formula & system & theory & remark & energy relative to Ab Ba stacking [meV per unit cell] & van der Waals gap (distance between facing atomic planes) [Å] \\
\hline
antiparallel bilayer of boron phosphide in Ab Ac stacking & stacking listed bottom to top, anions in uppercase & optB86b-vdW & not checked against measurements & -11.51 & 3.842 \\